With Hartree-Fock, we obtain for tetragonal Ga₄InPSb₄ [No. 82] a calculated energy gap of 6.2 eV.

Calculations on tetragonal Ta₅Pd₂ intermetallic [No. 139] with EAM (force field) yield a cell volume per atom of 18 Å³ per atom.

With r²SCAN, we obtain for tetragonal CdCs₂GeS₄ [No. 82] a minimum optical phonon frequency ω_min at the Γ point (imaginary modes negative) of 40.33 cm^-1, an average ε_∞ of 4.353, an isotropically averaged refractive index n(λ → ∞) of 2.086 and a birefringence (n_e − n_o) of -0.098.

Calculations on rhombohedral sodium lithium rhodium chloride Na₂LiRhCl₆ [No. 146] with PET-OMat-S+D3(BJ) (machine-learned potential) yield a ΔE_f of -1.6 eV per atom.

Calculations on wurtzite HgSe with r²SCAN yield a highest Γ-point phonon frequency of the simulation cell of 174.4 cm^-1.

With r²SCAN, we obtain for PbHf₂C MAX phase ((0001)-plane biaxial strain: +1.5%, cell clamped out of plane) a minimum optical phonon frequency ω_min at the Γ point (imaginary modes negative) of 43.14 cm^-1.

With PET-MAD-S 1.6 (machine-learned potential), we obtain for monoclinic Zn₄Cs₂Rb₂As₃P [No. 8] a polycrystalline shear wave velocity of 2.312 km/s and a Debye temperature from elastic constants of 248.1 K.

Calculations on monoclinic Co₁₀SiGe [No. 12] with r²SCAN yield a magnetic moment per atom of 1.4 Bohr magnetons per atom.